Computed values

crystal & case & theory & remark & Ge-Te bond distance (bond to the leaving group) [Å] & magnitude of the imaginary frequency ν‡ [cm^-1] & Ge···Br distance for the bond being formed [Å] & bond angle between the attacking and departing groups [degrees] \\
\hline
the transition state in the aqueous cleavage of the Ge-Te bond of GeH2(OH)-TeGeH3 (a cluster model of GeTe) by HBr & 3 further explicit waters, etchant at 1 mol/L, its parts already together, direct path with no adduct; at this point: Ge-Br forms and Ge-Te breaks & B3LYP-D4/C-PCM & the vibrations don't confirm a saddle & 3.305 & 22 & 2.439 & 174 \\